Task: estimate the r2SCAN+U result for Mo2FeBaO8 (space group C2/m).
Answer: magnetisation 0.23 T

Task: estimate the r²SCAN result for AmI3O9 (space group P21/c).
Answer: magnetisation 0.35 T

Task: estimate the r²SCAN result for Sn2MnLa6S14 (space group P3).
Answer: magnetisation 0.10 T

Task: estimate the r²SCAN result for PdCo2Zr (space group P4/mmm).
Answer: magnetisation 0.37 T and spin polarisation at Fermi level -87 %

Q: What does r2SCAN+rVV10 give for UPb2Se4 (space group Pbam)?
A: The magnetisation is 0.11 T.

Q: What does r2SCAN+U give for NpScAcO6 (space group P-31c)?
A: The magnetisation is 0.082 T.

Q: What does r²SCAN give for Co12Eu2P7 (space group P-6)?
A: The magnetisation is 0.99 T and the spin polarisation at Fermi level is 76 %.

Task: estimate the r²SCAN result for Ni2NbZrGe4 (space group P4mm).
Answer: magnetisation 0.13 T and spin polarisation at Fermi level -8 %

Task: estimate the r²SCAN result for Sn3InLa5 (space group P63/mcm).
Answer: magnetisation 0.12 T and spin polarisation at Fermi level 46 %

Task: estimate the r²SCAN result for IrCr3Zr2 (space group Cmcm).
Answer: magnetisation 0.23 T and spin polarisation at Fermi level -10 %

Task: estimate the r²SCAN result for PtCo3Sc2 (space group R-3m).
Answer: magnetisation 0.44 T and spin polarisation at Fermi level -26 %

Task: estimate the r²SCAN result for AlGa3Y4 (space group Pmm2).
Answer: magnetisation 0.061 T and spin polarisation at Fermi level 36 %

Q: What does r²SCAN give for Zn2IrMn (space group I4/mmm)?
A: The magnetisation is 0.89 T and the spin polarisation at Fermi level is -8 %.

Q: What does r2SCAN+U give for FeAg3Cl2F6 (space group C2/m)?
A: The magnetisation is 0.19 T and the spin polarisation at Fermi level is 38 %.

Task: estimate the r2SCAN+rVV10 result for UBaLiTe3 (space group Cmcm).
Answer: magnetisation 0.17 T and spin polarisation at Fermi level 100 %

Q: What does r2SCAN+rVV10 give for C6H10Br2Cl2CuN8 (space group P21/c)?
A: The magnetisation is 0.035 T.